When the gas-phase protolysis MoH2(EtCp)2 + CH3OH → MoH(CH3O)(EtCp)2 + H2 is calculated with r2SCAN-D4//ωB97X-D3(BJ) (remark: the same calculation in ωB97M-V missed its lab check on activation energies), the enthalpic barrier at 298 K from infinitely separated reactants along the singlet reaction path is 194.5 kJ mol⁻¹.
We ran r2SCAN-D4//ωB97X-D3(BJ) on BHCl$_{2}$ + H$_{2}$ → BH$_{2}$Cl + HCl (gas-phase protonolysis) (remark: the same calculation in ωB97M-V missed its lab check on activation energies) and found that its enthalpic barrier at 298 K from infinitely separated reactants along the singlet reaction path is 126.7 kJ mol⁻¹.